Within HSE06, LiRh2Sn [Fm-3m, cubic] is found to have a cell volume per atom of 14 A^3/atom.
Within HSE06, Ti2Zn3Ga [Pmm2, orthorhombic] is found to have a density of states within about 0.2 eV of the Fermi energy of 0.358 states/eV per atom.
KNa2InCl6 [R-3, rhombohedral] was studied in PET-OMAD-S+D3(BJ) (machine-learned potential), where its enthalpy of formation equals -1.7 eV per atom.
Within AM05, IrPb [P6_3/mmc, hexagonal] is found to have a density of states within about 0.4 eV of the Fermi energy of 0.590 states/eV per atom.
Ca3S2Te [P-3m1, trigonal] was studied in r2SCAN+D4, where its computed bandgap equals 1.6 eV.
Within AM05, GeSi4C5 [R3m, rhombohedral] is found to have a computed lowest direct band-gap energy E_dir of 2.601 eV.
MgSc3Fe2 [P4/mmm, tetragonal] was studied in optB88-vdW, where its density of states within about 0.4 eV of the Fermi energy equals 1.034 states/eV per atom.
Within LDA, Ca2MoSeO8 [I-4, tetragonal] (remark: doubtful) is found to have an electron effective mass of 5.35 m_0.
In the lab, GaP (F-43m) shows a refractive index of 3.31 (typical value). In the lab, GaP (zincblende, F-43m) shows an electronic permittivity of 9.07 (300 K). Within PBEsol, GaP [P4_2/mnm, tetragonal] (remark: doubtful) is found to have an average high-frequency dielectric constant of 10.02 and a n∞ (orientational average) of 3.165.
Ca2Pd4SiGeSb2 [Amm2, orthorhombic] was studied in PBEsol, where its density ρ equals 7.087 g cm⁻³, its average nearest-neighbor distance ⟨dNN⟩ equals 2.620 Å, its lattice constant a equals 6.247 Å, its b-axis lattice constant equals 6.133 Å, its cell parameter along the c axis equals 10.40 Å and its ⟨d⟩ from the Sb site to its 5 NNs equals 2.644 Å.
Within PET-OMAD-S (machine-learned potential), Zr3In [Pm-3n, cubic] is found to have a polycrystalline longitudinal sound velocity of 4.277 km s⁻¹, a shear sound speed (polycrystalline) of 2.054 km s⁻¹ and an elastic Debye temperature θD of 246.7 K.
KNa2H3F6 [C2/m, monoclinic] was studied in r²SCAN, where its average high-frequency dielectric constant equals 1.702 and its n∞ (orientational average) equals 1.305.